We ran r²SCAN on the (10-12) surface of Ti2Ni3Be [P63/mmc] and found that its surface energy is 2.33 J/m².

When the (10-14) surface of La2PTe [R-3m] is calculated with r²SCAN, the surface energy is 0.59 J/m².

We ran r2SCAN+rVV10 on the (201) surface of MnNbSe5 [P21/m] and found that its surface energy is 0.30 J/m².

We ran r²SCAN on the (011) surface of PdGe2 [Pnnm] and found that its surface energy is 0.86 J/m².

When the (0001) surface of Gd2SBr2 [R-3m] is calculated with r2SCAN+rVV10, the surface energy is 0.12 J/m².

When the (112) surface of KBa7W8O32 [I-4] is calculated with r²SCAN, the surface energy is 0.53 J/m².

We ran r²SCAN on the (01-15) surface of Cu3Ir3S8 [R-3m] and found that its surface energy is 0.72 J/m².

When the (100) surface of BaMgP2O7 [P21/c] is calculated with r²SCAN, the surface energy is 0.65 J/m².